Within RPBE + transition-state theory with r2SCAN vibrations, palladium silicide (space group No. 189) (0.2 at.% excess Pd) (remark: the same calculation in r2SCAN missed its lab check on diffusion in compounds; the vibrations may not be converged with the k-points; the crystal distorts easily, so it may depend on the cell; may be far off, as the crystal is nearly unstable; a lower path may exist) is found to have a base-10 logarithm of the net-transport diffusion coefficient of silicon along [001], as distinct from its tracer value, in cm²/s at 100 °C of -9.8, a base-10 logarithm of the net-transport diffusion coefficient of silicon along [001], as distinct from its tracer value, in cm²/s at 300 °C of -8.0 and a base-10 logarithm of the net-transport diffusion coefficient of silicon along [001], as distinct from its tracer value, in cm²/s at 400 °C of -7.5.
Within PBEsol + transition-state theory with r2SCAN vibrations, cobalt monosilicide (space group No. 198) (stoichiometric crystal) (remark: the same calculation in r2SCAN missed its lab check on diffusion in compounds; the vibrations' electronic state is unsure; a lower path may exist) is found to have a log₁₀ of the Si diffusivity for net mass transport (not the tracer diffusivity) in cm²/s at 100 °C of -40.2, a log₁₀ of the Si diffusivity for net mass transport (not the tracer diffusivity) in cm²/s at 300 °C of -26.4 and a log₁₀ of the Si diffusivity for net mass transport (not the tracer diffusivity) in cm²/s at 400 °C of -22.6.